First-principles data

Hf2Mn6B in Fm-3m / PET-OMat-S (machine-learned potential) / longitudinal acoustic velocity (polycrystalline average) 4.392 km/s / isotropic aggregate VS 2.056 km/s / ΘD (elastic) 292.9 K